## spinel MgIn2Se4
r²SCAN+rVV10 results
mean atomic volume: 25.7 A^3/atom

## Na3Cu3P2 (R-3m)
r²SCAN results
density: 3.65 g cm⁻³
energy above the convex hull of competing phases: -17 meV per atom
energy of cohesion: 3.12 eV per atom

## Ba2Sr4N3H3 (C2/m)
r²SCAN+rVV10 results
theoretical minimum direct energy gap: 1.81 eV

## InSnSeCl (Pmn21)
r²SCAN results
electron DOS mass: 0.37 m0
effective electron mass mn* in the direction of lowest mass: 0.14 m0
heaviest principal electron mass: 0.45 m0
interband spacing to the next-higher band at the electron band edge: 0.86 eV
DOS effective mass md* for holes: 1.03 m0
minimum eigenvalue of the hole effective-mass tensor: 0.16 m0